When the reaction Ir(cod)(Cp)* → Ir(Cp)* + cod* on Ir(111) (cod: 1,5-cyclooctadiene) is calculated with RPBE//rev-vdW-DF2 (remark: this method puts whole depositions too far uphill), the reaction energy (each species adsorbed separately) is -1.28 eV. When SiH$_{3}$N(CH$_{3}$)$_{2}$* → SiH$_{2}$N(CH$_{3}$)$_{2}$* + H* on Co/Si-terminated CoSi(100) is calculated with optB88-vdW//rev-vdW-DF2 (remark: not checked against measurements), the reaction energy (each species adsorbed separately) is -0.12 eV. When the reaction CH3C* → CH3* + C* on Ni/Si-terminated NiSi(111) is calculated with optB88-vdW//rev-vdW-DF2 (remark: not checked against measurements; the surface itself rearranges), the reaction energy (each species adsorbed separately) is -0.06 eV. When the reaction Ru(chd)(CO)* → Ru(chd)* + CO* on Ru(10-15) (chd: 1,3-cyclohexadiene) is calculated with optB88-vdW//rev-vdW-DF2 (remark: this method puts whole depositions too far uphill), the reaction energy (each species adsorbed separately) is -0.32 eV. We ran HSE06-D3(BJ)//r2SCAN+rVV10 on the reaction [C4H8O]* + Mo(PhEt)2 → [C4H8O]Mo(PhEt)* + PhEt (Mo(PhEt)2 = bis(ethylbenzene)molybdenum) at a full inhibitor layer of butanal (bound by butanal → C4H8O*; 0.9 per nm²) on NH$_{2}$/NH-terminated amorphous Si$_{3}$N$_{4}$ (4.3 NH$_{2}$/nm², 4.3 NH/nm²) (cell footprint 1.16 nm²) (remark: not checked against measurements; its edge-sharing tetrahedra may be unusually reactive; one patch of a glass that a learned potential made; the slab has a lower form) and found that its reaction energy (from the separated reactants to the adsorbed products) is 0.03 eV and its reaction energy (from the separated reactants to the separated products) is 1.00 eV. When the reaction [C4H10O3P]H* + HfCp(NMe2)3 → [C4H10O3P]Hf(C5H5)(NMe2)2* + HNMe2 (HfCp(NMe2)3 = (cyclopentadienyl)tris(dimethylamido)hafnium) at a full inhibitor layer of butylphosphonic acid (bound by BuPO3H2 → PC4H10O3* + ½ H2; 5.4 per nm²), less one molecule per cell, on pristine W(110) (cell footprint 1.48 nm²) is calculated with optB88-vdW//r2SCAN+rVV10 (remark: not checked against measurements; a product has no bond to the surface, and might desorb; the reference layer relaxed to a lower form; the separated products may be too high), the reaction energy (from the separated reactants to the separated products) is 0.16 eV. When the reaction MoCp(NO)* → Mo(NO)* + (Cp)* on Mo(321) is calculated with r2SCAN+rVV10//rev-vdW-DF2 (remark: this method puts whole depositions too far uphill; a ligand is bound by another atom than usual), the reaction energy (each species adsorbed separately) is -0.27 eV. When the reaction Si-N + H2O → Si-OH + H-N of one molecule with one Si-N bond in amorphous SiCN:H with a hydrogen content of 21 at.% (simulation cell Si$_{46}$N$_{32}$C$_{26}$H$_{28}$) (at one 1.79 Å bond picked for a low transition state and for a low product, with the attacked Si bonded to 1 H and 3 N, and the leaving N to 3 Si at angles of 89° and 120° to the bond) is calculated with r2SCAN+rVV10 (remark: this method missed its lab check on reaction energies; the glass is a bond-switching model; this glass's gap and easiest reactions may be those of defects), the reaction energy (from the free gas and the empty glass, negative if favourable) is -1.79 eV. We ran r2SCAN+rVV10 on the reaction O-H* + Hf(OiPr)4 → O-Hf(OiPr)3* + iPrOH (Hf(OiPr)4 = tetraisopropoxohafnium) at a full inhibitor layer of bis(dimethylamino)dimethylsilane (bound by SiMe2(NMe2)2 + H* → SiC4H12N* + C2H7N; 2.1 per nm²), less one molecule per cell, on amorphous SiO2 with 4.1 OH per nm² (1.45 nm² cell) (remark: not checked against measurements; one patch of a glass that a learned potential made; the reference layer relaxed to a lower form; the separated products may be too high; the slab has a lower form) and found that its reaction energy (from the separated reactants to the separated products) is -0.81 eV. When the reaction O-Hf(C5H5)(NMe2)2* + OH → O-Hf(C5H5)(NMe2)(OH)* + NMe2 (ligand's substitution by a radical; following O-H* + HfCp(NMe2)3 → O-Hf(C5H5)(NMe2)2* + HNMe2; the grafted Hf is bonded to two O of the surface) on hydroxylated monoclinic HfO2(-111), with 2.3 terminal OH and 2.3 bridging OH per nm² (1.31 nm² cell) is calculated with rev-vdW-DF2//r2SCAN+rVV10 (remark: not checked against measurements), the reaction energy (from the separated reactants to the separated products) is -2.27 eV. We ran optB88-vdW//rev-vdW-DF2 on the decomposition of adsorbed Mo(NH)(PF$_{3}$) to adsorbed Mo(NH) and PF$_{3}$ over the Mo/N-terminated (001) surface of β-Mo$_{2}$N (remark: this method puts whole depositions too far uphill; the program warned about an electronic state) and found that its reaction energy (each species adsorbed separately) is 0.53 eV. When the reaction [C2H5O]* + MoCl5 → Cl* + [C2H5O]MoCl4 at a full inhibitor layer of ethanol (bound by EtOH + OH* → C2H5O* + H2O; 5.6 per nm²), less one molecule per cell, on Cu2O(100) with 5.6 bridging OH per nm² (a model of copper's native oxide) (1.43 nm² cell) is calculated with rev-vdW-DF2//r2SCAN+rVV10 (remark: not checked against measurements; other bonds change too), the reaction energy (from the separated reactants to the separated products) is -0.81 eV. We ran RPBE//rev-vdW-DF2 on Co(tmeda)Cl$_{2}$ + AlH$_{2}$ → Co(tmeda)Cl + AlH$_{2}$Cl with each species adsorbed on Al/Co-terminated CoAl(110) (tmeda: tetramethylethylenediamine) (remark: this method puts whole depositions too far uphill; may include the slab's own magnetism) and found that its reaction energy (each species adsorbed separately) is -1.60 eV. We ran rev-vdW-DF2 on the reaction SiHF3* → SiF3* + H* on Si-terminated Mo3Si(110) (remark: not checked against measurements) and found that its reaction energy (each species adsorbed separately) is 0.00 eV. We ran HSE06-D3(BJ)//r2SCAN+rVV10 on the reaction OH* + pyrrole → NC4H4* + H2O on amorphous Al2O3 with 7.2 OH per nm² (1.11 nm² cell) (remark: not checked against measurements; one patch of a glass that a learned potential made; other bonds change too; the slab has a lower form) and found that its reaction energy (from the separated reactants to the adsorbed products) is -0.11 eV, its reaction energy (from the separated reactants to the separated products) is 0.88 eV and its desorption energy of the gaseous product is 1.00 eV. We ran rev-vdW-DF2 on SiF$_{3}$I_ad → SiF$_{2}$I_ad + F_ad on RhSi(011) (MnP-type, Si-terminated, axes b < a < c) (remark: not checked against measurements) and found that its reaction energy (each species adsorbed separately) is -1.28 eV. We ran rev-vdW-DF2 on *SiHN(CH$_{3}$)$_{2}$ → *N(CH$_{3}$)$_{2}$ + *SiH on the Si-terminated (111) facet of C54-TiSi$_{2}$ (remark: not checked against measurements) and found that its reaction energy (each species adsorbed separately) is 0.00 eV. When the reaction Ta(N(CH3)2)3N* → Ta(N(CH3)2)3* + N* on N-terminated ε-TaN(10-11) is calculated with r2SCAN+rVV10//rev-vdW-DF2 (remark: this method puts whole depositions too far uphill), the reaction energy (each species adsorbed separately) is 0.79 eV. We ran r2SCAN+rVV10//rev-vdW-DF2 on *CH$_{3}$CHCHC(CH$_{3}$)O → *CH$_{3}$CCHC(CH$_{3}$)O + *H on CoSi$_{2}$(111) (Si-terminated) (remark: not checked against measurements) and found that its reaction energy (each species adsorbed separately) is 0.30 eV. We ran optB88-vdW//rev-vdW-DF2 on the reaction cyclo[CH2CH2CH2CHCHCH]* → chd* + H* on Ru/Si-terminated CsCl-type RuSi(110) (chd: 1,3-cyclohexadiene) (remark: not checked against measurements) and found that its reaction energy (each species adsorbed separately) is 0.05 eV. We ran RPBE//rev-vdW-DF2 on the reaction SiH3SiH2SiH2* → SiH3SiH2* + SiH2* on Si-terminated IrSi(011) (axes b < a < c) (remark: not checked against measurements; an adsorbate has partly split) and found that its reaction energy (each species adsorbed separately) is -1.08 eV. When the reaction CH3O* → HCHO* + H* on Al-terminated γ-TiAl(110) is calculated with optB88-vdW//rev-vdW-DF2 (remark: not checked against measurements), the reaction energy (each species adsorbed separately) is -0.19 eV. When C6* chain scission to 2 CCC* on Rh(111) (chain-C6: a chain of bare carbon atoms) is calculated with optB88-vdW//rev-vdW-DF2 (remark: not checked against measurements), the reaction energy (each species adsorbed separately) is 0.33 eV. When the etch step H(g) → H (on the site's own Si), with the surface's Si-Si (the named bond) parted, which frees SiH2(OH)2 (the first reaction of H• near the Si-Si back bond of (*Si)SiH(OH)2) on Si(111), with one H on each top Si atom (1.15 nm² cell) is calculated with rev-vdW-DF2//r2SCAN+rVV10 (remark: not checked against measurements; its electronic state is in doubt), the reaction energy (from the separated reactants to the product) is -1.35 eV.